triclinic Mo5Fe3O12 in P1 by r2SCAN+U => largest atomic moment 3.86 μB, magnetisation 0.31 T